DFT results

crystal  system  theory  remark  result
hydrogen interstitial defect in amorphous In-Ga-Zn oxide of metal composition In:Ga:Zn = 2:1:2  simulation cell of 161 atoms, sample ID 3, Fermi level at the conduction band bottom, energies vs. ½H₂  r²SCAN  a learned potential made the glass; not checked against measurements; the trap may ionise in a larger cell  formation energy at the most stable site (charge -1, as a hydroxyl beside two trapped electrons) 0.70 eV
interstitial oxygen impurity at the [001]-axis Σ5 (310) symmetric tilt boundary in Cu3Au-type Al₃Sc  0.95 solutes per nm² of boundary  GGA-PBEsol  not checked against measurements  segregation energy from the same sort of site in bulk Al3Sc (negative if bound) (most stable site) -0.84 eV
β-SiC  Bi_C defect, [defect] = 1×10²⁰ cm⁻³, q = +1, ignoring scattering from mobile carriers  r²SCAN + T-matrix and Boltzmann transport  this method missed its lab check on dopants that give free carriers; the defect's scattering is probably a little low  lattice thermal conductivity at 300 K (with only the defect's force-constant change) 304 W/(m K)
amorphous In-Ga-O with In:Ga = 3:1  O atom (bonded to 3 In at 2.07 to 2.26 Å), quenched, defect-free, sample ID 2  HSE06 on r²SCAN geometries  such values missed their lab check; a learned potential made the glass  quadrupole coupling C_Q of ¹⁷O 2.56 MHz
TiN(111) covered by a complete O layer continuing the N sublattice, with H on one third of the O atoms  reaction O-H* + HfCp2Me2 → O-Hf(C5H5)Me2* + CpH (HfCp2Me2 = bis(cyclopentadienyl)dimethylhafnium), supercell area 0.93 nm², p_gas = 10 Pa  transition-state theory on optB88-vdW//r²SCAN+rVV10  r2SCAN+rVV10 missed its lab check on sticking probabilities; a lower path may exist; a structure isn't fully relaxed; crowded by its periodic images; the path was followed in a higher electronic state; the saddle may be that of another motion; with estimated vibrations  log10 of the rate constant of the reaction from the adsorbed state in s⁻¹ (250 °C) -1.2
rutile-phase TiO₂ with 1 substitutional Hf on the Ti sublattice per 8-formula-unit supercell  P-1 film in (101) orientation, in-plane lattice locked to IrO₂, ideal rutile coordinate system, one domain, fixed cell at 0 K  GGA-PBEsol  the same calculation in r2SCAN+rVV10 missed its lab check; for one orientation of the dopants; undoped rutile TiO2 comes out much too soft  permittivity between fields of ±1 MV/cm (normal to the film) 299; polarization induced by 1 MV/cm (normal to the film) 26.37 μC/cm²; energy density stored at 1 MV/cm (normal to the film) 8.79 J/cm³
gas-phase dissociative electron attachment e⁻ + CH2FCH=CH2 → C2H3 + CH2F⁻  parent molecule: 3-fluoropropene  CCSD(T)//ωB97X-D3(BJ)  not checked against measurements  thermochemical threshold energy at 0 K 4.12 eV
amorphous Si₃₆N₂₂C₂₈H₅₄ (SiCN:H, [H] = 39 at.%)  one He atom, at the limiting constriction of one cell, ringed by 12 Si, 5 C and 7 N atoms, centre 1.76 Å from the nearest atom of the unperturbed matrix, nearest contact He–H at 1.93 Å  r²SCAN on r²SCAN+rVV10 geometries  not checked against measurements; the glass is a bond-switching model  barrier to permeation (highest point of the easiest path through the glass, relative to the free gas) 0.46 eV; barrier to diffusion (highest point of the easiest path through the glass, relative to the lowest site) 0.46 eV